DFT results

dissociation of adsorbed cyclo[C(CH2CH3)CH2CH2CH2CH] into cyclo[C(CH2CH3)CH2CH2CHCH]* and H* on Ru(0001); optB88-vdW//rev-vdW-DF2 (remark: not checked against measurements); reaction energy for separately adsorbed reactants and products -0.40 eV
conversion of adsorbed CHCHCHC and adsorbed oxygen into adsorbed CCHCHC and adsorbed OH on Mo(110); r2SCAN+rVV10//rev-vdW-DF2 (remark: not checked against measurements); reaction energy for separately adsorbed reactants and products 0.79 eV